Computed values

substitutional Hf on one Si site 1.5 Å below the Si-terminated IrSi(011) surface (lattice parameters b < a < c) was studied in rev-vdW-DF2 (remark: a whole plane shifted sideways, so it may depend on the slab's size), where its signed vertical distance of Hf above the clean slab's top atoms equals -1.67 Å, its Hf offset from the lattice site equals 0.60 Å, its r(Hf–nearest Ir) equals 2.57 Å, its r(Hf–nearest Si) equals 2.80 Å, its Hf Bader charge equals 1.62 e and its maximum relaxation distance of any host atom equals 0.68 Å.
Hf in place of one Al atom in the top plane of the Al-terminated γ-TiAl(110) surface (indices of the four-atom cell) was studied in rev-vdW-DF2, where its signed vertical distance of Hf above the clean slab's top atoms equals 0.23 Å, its Hf offset from the lattice site equals 0.23 Å, its r(Hf–nearest Al) equals 2.87 Å, its r(Hf–nearest Ti) equals 2.87 Å, its Hf Bader charge equals 0.14 e and its maximum relaxation distance of any host atom equals 0.08 Å.
Hf in place of one Ru atom 2.3 Å below the stepped Ru(10-15) surface was studied in rev-vdW-DF2, where its signed vertical distance of Hf above the clean slab's top atoms equals -2.24 Å, its Hf offset from the lattice site equals 0.05 Å, its r(Hf–nearest Ru) equals 2.59 Å, its Hf Bader charge equals 1.44 e and its maximum relaxation distance of any host atom equals 0.14 Å.
Within rev-vdW-DF2, substitutional Hf on one Al site 1.1 Å below the Al-terminated Al3Ti(110) surface is found to have a signed vertical distance of Hf above the clean slab's top atoms of -1.24 Å, a Hf offset from the lattice site of 0.14 Å, a r(Hf–nearest Ti) of 2.77 Å, a r(Hf–nearest Al) of 2.85 Å, a Hf Bader charge of 0.39 e and a maximum relaxation distance of any host atom of 0.11 Å.
Within rev-vdW-DF2, one hafnium atom incorporated on the titanium sublattice of C54-type TiSi2 at 4.7 Å below the silicon-terminated (111) face (lattice parameters a < b < c) (remark: the clean surface is partly reconstructed) is found to have a signed vertical distance of Hf above the clean slab's top atoms of -4.67 Å, a Hf offset from the lattice site of 0.02 Å, a r(Hf–nearest Si) of 2.61 Å, a r(Hf–nearest Ti) of 3.17 Å, a Hf Bader charge of 1.14 e and a maximum relaxation distance of any host atom of 0.09 Å.
the (110) face of tantalum with one hafnium atom incorporated substitutionally in its first atomic layer was studied in rev-vdW-DF2, where its signed vertical distance of Hf above the clean slab's top atoms equals 0.17 Å, its Hf offset from the lattice site equals 0.17 Å, its r(Hf–nearest Ta) equals 2.92 Å, its Hf Bader charge equals 0.59 e and its maximum relaxation distance of any host atom equals 0.08 Å.
Within rev-vdW-DF2, Hf in place of one Ni atom 1.7 Å below the Ni/Si-terminated NiSi(111) surface (axes b < a < c, Hf relaxes off the site) (remark: a host atom moved far off its site) is found to have a signed vertical distance of Hf above the clean slab's top atoms of -0.96 Å, a Hf offset from the lattice site of 0.85 Å, a r(Hf–nearest Ni) of 2.51 Å, a r(Hf–nearest Si) of 2.63 Å, a Hf Bader charge of 1.36 e and a maximum relaxation distance of any host atom of 1.29 Å.